{"compound": "Ca3Mg2In3", "space_group": "Immm", "system": "(100) surface, 11.7 Å film", "method": "PET-OMAD-S (machine-learned potential)", "surface energy [J/m2]": 0.85}
{"compound": "ordered Ba3Al1.5In0.5O6", "space_group": "Amm2, orthorhombic", "method": "LDA", "remark": "doubtful: it includes the strain energy of another functional's geometry", "ΔEf [eV/atom]": -3.09}
{"compound": "(100) ordered In0.2Al0.8P surface", "space_group": "I-4, tetragonal", "system": "4.4 Å film", "method": "AM05", "remark": "doubtful: it includes the strain energy of another functional's geometry", "surface energy [J/m2]": 1.17}
{"compound": "Cu4Ag5", "space_group": "R3, rhombohedral", "system": "Cd incorporated on the Ag sublattice (site 1 of 3), 1 in 20", "method": "r2SCAN", "substitutional energy [eV]": -0.19}
{"compound": "(11-20) BiRu2O6 surface", "space_group": "P-31m, trigonal", "system": "7.8 Å film", "method": "BLYP", "work function [eV]": 4.97}
{"compound": "Pd3Y4Ge", "space_group": "Pmm2, orthorhombic", "method": "r2SCAN", "cell parameter a [Å]": 3.900, "cell length b [Å]": 4.339, "c-axis length [Å]": 10.71}
{"compound": "Sr3SiO5", "space_group": "I4/mcm, tetragonal", "system": "La incorporated on the Sr sublattice (10-fold site), 1 in 12", "method": "HSE06", "remark": "doubtful: it includes the strain energy of another functional's geometry", "substitutional energy [eV]": 1.92}
{"compound": "Sc4SbTe3", "space_group": "Cmmm", "method": "PBEsol", "DOS within ~0.4 eV of EF [states/eV per atom]": 0.631}